r2SCAN meta-GGA gives C replacing N (CN) (site 6 of 8) in ordered Ga<sub>0.875</sub>Al<sub>0.125</sub>N (space group P3m1) (4.17% C) a unit-cell parameter a of 3.174 angstrom, a c of 20.73 angstrom, a mean dopant-site bond length (CN = 4) of 1.956 angstrom and a ΔV/V (per-atom volumes) of 0.476 %. HSE06 hybrid DFT gives ordered CdS<sub>0.8</sub>Te<sub>0.2</sub> (space group I-4m2) a unit-cell parameter a of 4.270 angstrom, a c of 29.90 angstrom, a density of 4.982 g/cm^3, a mean nearest-neighbour (NN) spacing of 2.586 angstrom and a smallest interatomic separation of 2.561 angstrom. r2SCAN meta-GGA gives PbAgBr<sub>3</sub> (space group Pm) a unit-cell parameter a of 6.019 angstrom, a lattice constant b of 4.448 angstrom and a c of 7.514 angstrom. r2SCAN meta-GGA gives Bi replacing Li (BiLi) in LiNbO3-type TaLiO<sub>3</sub> (25% Bi) a unit-cell parameter a of 5.218 angstrom, a c of 14.43 angstrom, a mean dopant-site bond length (CN = 6) of 2.610 angstrom and a ΔV/V (per-atom volumes) of 7.881 %. HSE06 hybrid DFT gives AlScY<sub>2</sub>O<sub>6</sub> (space group P2<sub>1</sub>/c) a unit-cell parameter a of 5.283 angstrom, a lattice constant b of 5.536 angstrom and a c of 9.250 angstrom. DFT (PBEsol) predicts that Co3Pt (space group I4/mmm) has a unit-cell parameter a of 3.607 angstrom, a c of 14.43 angstrom, a density of 13.15 g/cm^3, a mean nearest-neighbour (NN) spacing of 2.549 angstrom and a smallest interatomic separation of 2.549 angstrom. r2SCAN meta-GGA gives Ti replacing Ta (TiTa) (next to 2 Ir and 6 W) in IrW<sub>3</sub>Ta<sub>4</sub> (space group Pmmm) (1 in 16) a unit-cell parameter a of 3.231 angstrom, a lattice constant b of 4.536 angstrom, a c of 9.034 angstrom, a mean dopant-site bond length (CN = 8) of 2.773 angstrom and a ΔV/V (per-atom volumes) of -0.375 %. r2SCAN meta-GGA gives Si replacing Ge (SiGe) (site 3 of 3) in InZn<sub>3</sub>Sr<sub>2</sub>Ge<sub>4</sub> (space group P-4m2) (12.5% Si) a unit-cell parameter a of 4.492 angstrom, a c of 10.61 angstrom, a mean dopant-site bond length (CN = 5) of 2.626 angstrom and a ΔV/V (per-atom volumes) of -0.736 %. DFT (PBEsol) predicts that Y replacing Sr (YSr) (site 1 of 2) in Sn<sub>3</sub>Sr (space group R-3m) (1 in 8) has a unit-cell parameter a of 6.796 angstrom, a c of 33.02 angstrom, a mean dopant-site bond length (CN = 12) of 3.381 angstrom and a ΔV/V (per-atom volumes) of -1.472 %. r2SCAN meta-GGA gives Sc replacing Ti (ScTi) in ordered Hf<sub>0.75</sub>Ti<sub>0.25</sub>Al<sub>2</sub> (space group R3m) (1 in 4) a unit-cell parameter a of 5.237 angstrom, a c of 25.65 angstrom, a mean dopant-site bond length (CN = 16) of 3.119 angstrom and a ΔV/V (per-atom volumes) of 0.694 %. r2SCAN meta-GGA predicts that Pd<sub>5</sub>Ti<sub>2</sub> (space group P-1) has a unit-cell parameter a of 4.697 angstrom, a lattice constant b of 6.709 angstrom and a c of 7.200 angstrom. r2SCAN meta-GGA gives Ga<sub>4</sub>Pt<sub>2</sub>Y<sub>3</sub> (space group C2/m) a unit-cell parameter a of 10.60 angstrom, a lattice constant b of 4.359 angstrom, a c of 8.438 angstrom, a density of 8.619 g/cm^3, a mean nearest-neighbour (NN) spacing of 2.685 angstrom and a conventional unit-cell parameter β of 112.4 °. r2SCAN meta-GGA gives Ti<sub>3</sub>Zr<sub>2</sub>HfN<sub>6</sub> (space group P2/m) a unit-cell parameter a of 5.415 angstrom, a lattice constant b of 3.134 angstrom and a c of 7.664 angstrom. r2SCAN+D3(BJ) gives Bi replacing Se (BiSe) (site 3 of 3) in ZrSe<sub>3</sub> (space group P2<sub>1</sub>/m) (16.7% Bi) a unit-cell parameter a of 5.504 angstrom, a lattice constant b of 3.691 angstrom, a c of 9.873 angstrom, a mean dopant-site bond length (CN = 4) of 3.054 angstrom and a ΔV/V (per-atom volumes) of 3.698 %. r2SCAN meta-GGA predicts that Sc replacing Ca (ScCa) in Zn<sub>4</sub>AgCa (space group F-43m) (1 in 4) has a unit-cell parameter a of 7.376 angstrom, a mean dopant-site bond length (CN = 16) of 3.029 angstrom and a ΔV/V (per-atom volumes) of -1.782 %. r2SCAN meta-GGA gives Hf replacing Sn (HfSn) in K2NiF4-type SnBa<sub>2</sub>O<sub>4</sub> (1 in 5) a unit-cell parameter a of 4.156 angstrom, a c of 13.36 angstrom, a mean dopant-site bond length (CN = 6) of 2.084 angstrom and a ΔV/V (per-atom volumes) of 0.249 %. r2SCAN meta-GGA gives Hg replacing Au (HgAu) in Ga<sub>2</sub>Au<sub>3</sub>Ba (space group P6/mmm) (1 in 18) a unit-cell parameter a of 6.180 angstrom, a c of 3.968 angstrom, a mean dopant-site bond length (CN = 4) of 2.812 angstrom and a ΔV/V (per-atom volumes) of 0.711 %. HSE06 hybrid DFT gives ordered In<sub>0.4</sub>Ga<sub>0.2</sub>Al<sub>0.4</sub>Sb (space group I-4m2) a unit-cell parameter a of 4.462 angstrom, a c of 31.58 angstrom, a density of 5.082 g/cm^3, a mean nearest-neighbour (NN) spacing of 2.720 angstrom and a smallest interatomic separation of 2.684 angstrom. r2SCAN+D3(BJ) predicts that Br substituting for Te (next to 3 Al) in Ga3AlTeSe3 (space group P3m1) (1 in 6) has a unit-cell parameter a of 3.818 angstrom, a c of 32.72 angstrom, a mean dopant-site bond length (CN = 3) of 2.603 angstrom and a ΔV/V (per-atom volumes) of -1.129 %. r2SCAN meta-GGA predicts that CaHgO2 (space group P63/mmc) has a unit-cell parameter a of 3.575 angstrom, a c of 12.47 angstrom, a density of 6.564 g/cm^3, a mean nearest-neighbour (NN) spacing of 2.065 angstrom and a smallest interatomic separation of 1.966 angstrom. r2SCAN meta-GGA predicts that C replacing N (CN) (next to 1 Hf, 4 Ti and 1 Zr) in ordered Hf<sub>0.2</sub>Zr<sub>0.2</sub>Ti<sub>0.6</sub>N (space group I4mm) (4% C) has a unit-cell parameter a of 3.104 angstrom, a c of 22.00 angstrom, a mean dopant-site bond length (CN = 6) of 2.158 angstrom and a ΔV/V (per-atom volumes) of 0.329 %. r2SCAN meta-GGA gives Mo replacing Cd (MoCd) in chalcopyrite SnCdAs<sub>2</sub> (space group I-42d) (1 in 8) a unit-cell parameter a of 6.106 angstrom, a c of 12.08 angstrom, a mean dopant-site bond length (CN = 4) of 2.441 angstrom and a ΔV/V (per-atom volumes) of -0.848 %. r2SCAN+D3(BJ) predicts that TaHfTiSe<sub>6</sub> (space group P1) has a unit-cell parameter a of 3.590 angstrom, a lattice constant b of 6.169 angstrom and a c of 9.513 angstrom. r2SCAN meta-GGA predicts that Zn replacing In (ZnIn) (site 5 of 5) in ordered In<sub>2.5</sub>Al<sub>0.5</sub>N<sub>2</sub>P (space group P3m1) (20% Zn) has a unit-cell parameter a of 3.529 angstrom, a c of 18.56 angstrom, a mean dopant-site bond length (CN = 3) of 2.084 angstrom and a ΔV/V (per-atom volumes) of -5.496 %. r2SCAN meta-GGA gives rhenium on the manganese site in Y-Mn-Co compound YMnCo4 (space group F-43m, #216) (on 1 of 4 sublattice sites) a unit-cell parameter a of 6.939 angstrom, a mean dopant-site bond length (CN = 16) of 2.892 angstrom and a ΔV/V (per-atom volumes) of -0.060 %. HSE06 hybrid DFT predicts that Al<sub>3</sub>PAs<sub>2</sub> (space group Cmc2<sub>1</sub>) has a unit-cell parameter a of 11.87 angstrom, a lattice constant b of 6.852 angstrom, a c of 6.498 angstrom, a density of 3.290 g/cm^3, a mean nearest-neighbour (NN) spacing of 2.398 angstrom and a smallest interatomic separation of 2.371 angstrom. r2SCAN meta-GGA predicts that Ga replacing Hg (GaHg) in Hg<sub>2</sub>MgS<sub>3</sub> (space group Imm2) (1 in 10) has a unit-cell parameter a of 4.150 angstrom, a lattice constant b of 12.35 angstrom, a c of 5.780 angstrom, a mean dopant-site bond length (CN = 4) of 2.313 angstrom and a ΔV/V (per-atom volumes) of -0.519 %. r2SCAN meta-GGA predicts that B replacing C (BC) in MgK<sub>2</sub>C<sub>2</sub>O<sub>6</sub> (space group R-3m) (1 in 8) has a unit-cell parameter a of 5.168 angstrom, a c of 17.19 angstrom, a mean dopant-site bond length (CN = 3) of 1.360 angstrom and a ΔV/V (per-atom volumes) of 0.604 %. r2SCAN+D3(BJ) gives Ga replacing Zn (GaZn) in ZnC (space group P6<sub>3</sub>/mmc) (6.25% Ga) a unit-cell parameter a of 2.474 angstrom, a c of 19.89 angstrom, a mean dopant-site bond length (CN = 6) of 2.523 angstrom and a ΔV/V (per-atom volumes) of 1.477 %. r2SCAN meta-GGA gives Ru replacing Fe (RuFe) in FeCuI<sub>4</sub> (space group C2) (1 in 6) a unit-cell parameter a of 8.955 angstrom, a lattice constant b of 11.29 angstrom, a c of 6.269 angstrom and a ΔV/V (per-atom volumes) of 0.072 %. r2SCAN meta-GGA predicts that Ru replacing Zr (RuZr) in cubic ZrN (6.25% Ru) has a unit-cell parameter a of 4.570 angstrom, a mean dopant-site bond length (CN = 6) of 2.268 angstrom and a ΔV/V (per-atom volumes) of -1.054 %. r2SCAN meta-GGA predicts that Mo substituting for Sn in chalcopyrite ZnSnAs2 (space group I-42d) (1 in 8) has a unit-cell parameter a of 5.852 angstrom, a c of 11.68 angstrom, a mean dopant-site bond length (CN = 4) of 2.479 angstrom and a ΔV/V (per-atom volumes) of -1.126 %.